Simulation summary

[DFT-r2SCAN] Sn12Ge11TeO48 (P2/m): lightest principal electron mass = 0.34 m₀, electron effective mass in the heaviest direction = 2.22 m₀, vertical energy gap from the conduction band edge to the next band up = 1.28 eV, closest approach in energy of the next band to the lowest conduction band in the vicinity of the CBM = 0.80 eV, energy separation between the CBM and the opposite-spin conduction band edge = 0.00 eV, effective hole mass m_h* along the direction of smallest mass = 1.14 m₀
[DFT-r2SCAN] LaPd6Sn (P4/mmm): volume = 17.3 A^3/atom
[DFT-r2SCAN] Al35N36H3 (P3m1): computed energy band gap = 4.38 eV
[DFT-r2SCAN] ThCr2Si2-type NdCo2Si2: shear elastic modulus = 98 GPa, tensile modulus = 238 GPa
[DFT-HSE06] Ca4As2Se (I-42d): computed direct band gap = 2.40 eV, bandgap calculated with spin–orbit coupling (SOC) = 2.31 eV
[QSGW] ordered Mg0.75Hg0.25Se (Pmn21): QSGW direct band gap = 3.73 eV
[DFT-r2SCAN] Ti35N36 (P3m1): shear elastic modulus = 195 GPa, tensile modulus = 479 GPa
[r2SCAN+D4] SbSeBr (antimony selenobromide) (Pnma), (100) facet: surface energy = 0.19 J/m^2
[DFT-PBEsol] (211) CsCl-type iron monosilicide surface, ISPIN = 1: surface energy = 2.44 J/m^2
[HSE06, as a correction to r2SCAN+rVV10] (010) KMo2O4F5 surface (P21/m): HSE06 ionisation potential (IP) = 10.12 eV, HSE06 electron affinity of the most stable surface = 5.64 eV
[r2SCAN+U] CuGe7V8O32 (Cm): maximum on-site magnetic moment = 0.83 Bohr magnetons, saturation magnetization = 0.00 T, ferromagnetic stabilization energy relative to the lowest competing magnetic order = -11 meV per magnetic atom
[r2SCAN+rVV10] In23MoAs8Te24 (Cm): density ρ = 5.74 g/cm^3, energy relative to the most stable decomposition products = 66 meV per atom, E_coh per atom = 3.04 eV atom⁻¹
[r2SCAN+rVV10] SrIr3GaAl2 (P4/nmm): magnetic moment = 0.00 μB per atom
[HSE06, as a correction to r2SCAN+U+rVV10] LiMoF7 (P213), (100) surface: HSE06 ionisation potential (IP) = 11.40 eV, HSE06 electron affinity of the most stable surface = 6.29 eV
[r2SCAN+rVV10] (111) ReGaSi surface (Fdd2) (remark: may be polar): surface energy = 2.12 J/m^2
[RPA, on RPBE's structures] (111) ZrIr2Pt surface (P4/mmm), sites: 2: RPA adsorption energy of CO = -1.87 eV
[DFT-r2SCAN] MnPd2 (Pnma), neutral V_Mn center, Mn-rich chemical potentials: E_form = 2.67 eV
[DFT-r2SCAN] BaAcSiO3N (Pnma): density ρ = 7.11 g/cm^3, energy relative to the most stable decomposition products = 25 meV per atom, E_coh per atom = 6.23 eV atom⁻¹
[r2SCAN+rVV10] KHfTa16Bi2 (P4mm): formation enthalpy = -0.03 eV atom⁻¹
[DFT-r2SCAN] NaGaGeO4 (Pna21): density ρ = 3.83 g/cm^3, energy relative to the most stable decomposition products = -8 meV per atom, E_coh per atom = 4.73 eV atom⁻¹
[DFT-r2SCAN] Y3AlO6 (Pnma), (121) surface: surface energy = 1.25 J/m^2
[HSE06+D3] Ca3Cd7(OH)10Cl10 (P3m1): computed direct band gap = 4.34 eV, bandgap calculated with spin–orbit coupling (SOC) = 4.32 eV, density ρ = 4.01 g/cm^3, energy relative to the most stable decomposition products = 4 meV per atom
[DFT-r2SCAN] Mg5Zn11O(OH)15F15 (P1), (100) surface: surface energy = 0.62 J/m^2
[r2SCAN+rVV10] AgInSnSe2S2 (Imma), neutral Ag vacancy, Ag-rich: E_form = 1.29 eV